Simulation summary

Hg3RhSe2F5 (No. 12) was studied in r2SCAN+D4, where its ρ_calc equals 7.82 g cm⁻³ and its energy above the convex hull of competing phases equals 39 meV atom⁻¹.
KLiBe2F6 (I41/a) was studied in HSE06 hybrid DFT, where its calculated bandgap equals 9.3 eV.
L12 ZrAl3 (Pm-3m) was studied in DFT-LDA, where its ρ_calc equals 4.34 g cm⁻³ and its density of states at the Fermi level equals 0.43 per eV per atom. Experimentally, ZrAl3 (I4/mmm) has a density of 4.098 g/cm³ (X-ray density).
Within r2SCAN with the coupling to phonons, BaLa3Bi4 (No. 221) is found to have an electronic specific heat coefficient γ calculated with r2SCAN of 12.11 mJ/(mol K²).